Simulation summary

formula; case; functional; remark; ¹⁷O QCC (C_Q) [MHz]; quadrupolar asymmetry
amorphous InGaZnO4 quenched at 270 K/ps; "O atom (bonded to 1 In and 2 Zn; 3.85 Å from the defect) at interstitial H (charge -1; as H on metal; nearest metals Zn at 1.6 Å, Ga at 2.4 Å, Ga at 2.6 Å, Zn at 3.3 Å and Zn at 3.4 Å)"; DFT (r2SCAN); "such values missed their lab check; a learned potential made the glass; usually not the lowest form at this charge; includes a lasting rearrangement of the glass"; 4.52; 0.50